First-principles data

HSE06 on r²SCAN+rVV10 geometries gives a SrTiO$_3$–LaAlO$_3$ perovskite superlattice with (111) orientation (1/1 cation-layer stacking, stress-free) (remark: not checked against measurements) an energy measured from the phase-separated perovskites 0.5 SrTiO$_3$ + 0.5 LaAlO$_3$ of 51.2 meV per formula unit.
DFT (LDA) gives (La, Al) co-substituted perovskite SrTiO$_3$ (4 La on Sr sites and 4 Al on Ti sites per 8 formula units) (one special quasirandom structure, stress-free) (remark: not checked against measurements) an energy measured from the phase-separated perovskites 0.5 SrTiO$_3$ + 0.5 LaAlO$_3$ of 47.5 meV per formula unit.